CuO2Zn [P4/mmm, No. 123] | DFT (LDA) (remark: doubtful: it includes the strain energy of another functional's geometry) | E_mix (ref. ZnO and CuO, both Fm-3m) 1.600 meV/atom